Calculations on a 4-layer stack of WSe2 in AbA BcB AbA BcB stacking (sites lettered from the bottom, anions in capitals, doped by two symmetric gates, carriers at 300 K, atoms held fixed, steps are vacuum above minus below, each extrapolated to the plane midway between the outermost atoms) with rev-vdW-DF2 (remark: the same calculation in r2SCAN+rVV10 missed its lab check) yield a potential step at an electron density of 3×10¹³ cm⁻² of -33.5 mV.
Calculations on a 3-layer stack of MoSe2 in AbA CaC AbA stacking (sites lettered from the bottom, anions in capitals, doped by two symmetric gates, carriers at 300 K, atoms held fixed, steps are vacuum above minus below, each extrapolated to the plane midway between the outermost atoms) with LDA (remark: the same calculation in r2SCAN+rVV10 missed its lab check) yield a potential step at an electron density of 3×10¹³ cm⁻² of 0.0 mV.
Calculations on antiparallel bilayer PtSe$_2$ with AbC AcB stacking (stacking listed bottom to top, anions in uppercase, symmetric dual-gate doping, electronic temperature 300 K, fixed atomic positions, step = top minus bottom vacuum potential, both extrapolated to the midplane between the outermost atoms) with LDA (remark: the same calculation in r2SCAN+rVV10 missed its lab check) yield a potential step at an electron density of 3×10¹³ cm⁻² of 97.4 mV.
With r2SCAN+rVV10, we obtain for a 3-layer stack of H-MoTe2 in AbA CaC AbA stacking (sites lettered from the bottom, anions in capitals, doped by two symmetric gates, carriers at 300 K, atoms held fixed, steps are vacuum above minus below, each extrapolated to the plane midway between the outermost atoms) (remark: this method missed its lab check) a potential step at an electron density of 3×10¹³ cm⁻² of 0.0 mV.
With LDA, we obtain for 2L MoSSe (SMoSe–SeMoS, AbA BcB stacking) (stacking listed bottom to top, anions in uppercase, symmetric dual-gate doping, electronic temperature 300 K, fixed atomic positions, step = top minus bottom vacuum potential, both extrapolated to the midplane between the outermost atoms) (remark: the same calculation in r2SCAN+rVV10 missed its lab check) a potential step at an electron density of 3×10¹³ cm⁻² of -26.9 mV.
With rev-vdW-DF2 with spin-orbit coupling, we obtain for a bilayer of α-In2Se3 (fourfold side up) on α-In2Se3 (fourfold side down) in AbBcA BaCcB stacking (sites lettered from the bottom, anions in capitals, doped by two symmetric gates, carriers at 300 K, atoms held fixed, steps are vacuum above minus below, each extrapolated to the plane midway between the outermost atoms) (remark: the same calculation in r2SCAN+rVV10 missed its lab check) a potential step at an electron density of 3×10¹³ cm⁻² of 21.2 mV.
Calculations on an antiparallel bilayer of ZrSe2 in AbC AcB stacking (sites lettered from the bottom, anions in capitals, doped by two symmetric gates, carriers at 300 K, atoms held fixed, steps are vacuum above minus below, each extrapolated to the plane midway between the outermost atoms) with r2SCAN+rVV10 (remark: this method missed its lab check) yield a potential step at an electron density of 3×10¹³ cm⁻² of 14.2 mV.
Calculations on antiparallel bilayer SnSe$_2$ with AbC AcB stacking (stacking listed bottom to top, anions in uppercase, symmetric dual-gate doping, electronic temperature 300 K, fixed atomic positions, step = top minus bottom vacuum potential, both extrapolated to the midplane between the outermost atoms) with r2SCAN+rVV10 (remark: this method missed its lab check) yield a potential step at an electron density of 3×10¹³ cm⁻² of -19.6 mV.
Calculations on a 3-layer stack of MoS2 in AbA CaC AbA stacking (sites lettered from the bottom, anions in capitals, doped by two symmetric gates, carriers at 300 K, atoms held fixed, steps are vacuum above minus below, each extrapolated to the plane midway between the outermost atoms) with rev-vdW-DF2 (remark: the same calculation in r2SCAN+rVV10 missed its lab check) yield a potential step at an electron density of 3×10¹³ cm⁻² of 0.0 mV.
Calculations on 4-layer WS$_2$ with AbA BcB CaC AbA stacking (stacking listed bottom to top, anions in uppercase, symmetric dual-gate doping, electronic temperature 300 K, fixed atomic positions, step = top minus bottom vacuum potential, both extrapolated to the midplane between the outermost atoms) with r2SCAN+rVV10 (remark: this method missed its lab check) yield a potential step at an electron density of 3×10¹³ cm⁻² of -18.4 mV.
Calculations on an AP-stacked MoS$_2$/WS$_2$ vdW heterobilayer (bottom → top, AbA BaB) (sites lettered from the bottom, anions in capitals, strained to a common lattice, doped by two symmetric gates, carriers at 300 K, atoms held fixed, steps are vacuum above minus below, each extrapolated to the plane midway between the outermost atoms) with rev-vdW-DF2 with spin-orbit coupling (remark: the same calculation in r2SCAN+rVV10 missed its lab check) yield a potential step at an electron density of 3×10¹³ cm⁻² of 119.0 mV.
Calculations on bilayer GaS (parallel, AbbA BccB stacking) (stacking listed bottom to top, anions in uppercase, symmetric dual-gate doping, electronic temperature 300 K, fixed atomic positions, step = top minus bottom vacuum potential, both extrapolated to the midplane between the outermost atoms) with r2SCAN+rVV10 (remark: this method missed its lab check) yield a potential step at an electron density of 3×10¹³ cm⁻² of -4.5 mV.